Simulation summary

otherwise clean 2×1-reconstructed Si(001) surface, reaction F* + H* → HF(g) (recombinative desorption) at neighbouring atoms of two dimers in one row (Si-F and Ge-H), 2.36 nm² supercell
functional: RPBE//r2SCAN+rVV10
remark: not checked against measurements; the reference surface relaxed to a lower form
reaction energy to the separated products: 1.76 eV
reaction energy to the adsorbed products, before desorption: 1.93 eV
energy cost of releasing the product molecule from the surface into the gas phase: -0.17 eV

amorphous SiO<sub>2</sub> with 4.1 OH/nm², reaction O-H* + O-SnCl3* → (O)2SnCl2* + HCl (later ligand exchange; following O-H* + SnCl4 → O-SnCl3* + HCl; the grafted Sn is bonded to one O and one OH of the surface), 1.45 nm² surface cell
functional: RPBE//r2SCAN+rVV10
remark: not checked against measurements; one patch of a glass that a learned potential made
reaction energy to the separated products: 0.55 eV
reaction energy to the adsorbed products, before desorption: 0.53 eV
E<sub>des</sub> (product): 0.02 eV

amorphous phase of TeO<sub>2</sub>, reaction Te-O + NH3 → Te-NH2 + H-O of one molecule with one Te-O bond, for one representative 2.03 Å Te–O bond, attacked Te coordinated by 4 O, leaving O by 2 Te, Te–O–Te angle 123°
functional: r2SCAN on r2SCAN+rVV10 geometries
remark: the same calculation in r2SCAN+rVV10 missed its lab check on reaction energies; a learned potential made the glass; other bonds change too; the attacked bond doesn't fully break; the search may have missed a lower form
energy of the product minus that of the free molecule plus the empty glass: 1.97 eV

reaction Rh(MeCp)(chd)* → Rh(MeCp)* + chd* on Rh(100), chd: 1,3-cyclohexadiene
functional: r2SCAN+rVV10//rev-vdW-DF2
remark: this method puts whole depositions too far uphill; an adsorbed state has a lower form, perhaps behind a barrier; a ligand is bound by another atom than usual; an adsorbate's ring lies on the surface, and has nearly left its metal
ΔE of reaction with adsorbates at infinite separation: -3.21 eV

fluorine-passivated α-Al<sub>2</sub>O<sub>3</sub>(0001) with 15.3 fluorine atoms per nm², ligand transfer F* + AlCl(CH3)2 → CH3* + AlFCl(CH3), which hands CH3 to a top Al atom (originally bonded to 3 O and 3 F; already with 1 CH3 in place of as many F), 1.37 nm² surface cell
functional: RPBE//r2SCAN+rVV10
remark: not checked against measurements; a surface atom is also pulled from its site; other bonds change too; the product has a lower form
reaction energy from the separated reactants to the separated products: 0.82 eV
reaction energy of the product desorption step: 0.41 eV

elementary step *N<sub>2</sub>O → *N<sub>2</sub> + *O on Ir(111) in the presence of 1.9 adsorbed MeCp per nm², surface cell area 1.61 nm²
functional: RPBE//rev-vdW-DF2
remark: not checked against measurements
ΔE of reaction with adsorbates at infinite separation: -1.97 eV

HN(CH<sub>3</sub>)<sub>2</sub>(ads) → CH<sub>3</sub>NHCH<sub>2</sub>(ads) + H(ads) on CoSi<sub>2</sub>(110) with mixed Co/Si termination
functional: rev-vdW-DF2
remark: not checked against measurements
ΔE of reaction with adsorbates at infinite separation: -0.07 eV

the reaction Sc(Me-amd)3* + H* → Sc(Me-amd)2* + HMe-amd* on Sc/Si-terminated ScSi(010) (axes c < a < b), HMe-amd: N,N'-dimethylacetamidine, Me-amd: N,N'-dimethylacetamidinate
functional: rev-vdW-DF2
remark: this method puts whole depositions too far uphill
ΔE of reaction with adsorbates at infinite separation: 0.46 eV

SiClF<sub>3</sub>(ads) → SiF<sub>3</sub>(ads) + Cl(ads) on Ti<sub>5</sub>Si<sub>3</sub>(0001) with mixed Si/Ti termination
functional: r2SCAN+rVV10//rev-vdW-DF2
remark: not checked against measurements; run without spin, with rev-vdW-DF2's change with spin added; the program warned about an electronic state
ΔE of reaction with adsorbates at infinite separation: -1.84 eV

the reaction AlH(CH3)2* → Al(CH3)2* + H* on Al/Cu-terminated θ-CuAl2(101)
functional: r2SCAN+rVV10//rev-vdW-DF2
remark: this method puts whole depositions too far uphill
ΔE of reaction with adsorbates at infinite separation: -0.16 eV

surface reaction Si<sub>2</sub>H<sub>6</sub>_ad → SiH<sub>3</sub>SiH<sub>2</sub>_ad + H_ad on Si-terminated TaSi<sub>2</sub>(10-12) in the presence of 7.9 coadsorbed Br per nm², surface cell area 1.53 nm²
functional: RPBE//rev-vdW-DF2
remark: not checked against measurements; the surface itself rearranges; it may split as it lands; an adsorbed state may be short-lived; the layer has a lower arrangement that the search missed; may include a further rebuilding of the surface
ΔE of reaction with adsorbates at infinite separation: 1.35 eV

SiH<sub>4</sub>* → SiH<sub>3</sub>* + H* on Mo<sub>3</sub>Si(110), Si-terminated, 3.7 PF<sub>3</sub> nm⁻² precoverage, surface cell area 1.35 nm²
functional: RPBE//rev-vdW-DF2
remark: not checked against measurements; the layer rearranges into a higher form than its reference, and a lower one may exist
ΔE of reaction with adsorbates at infinite separation: 0.14 eV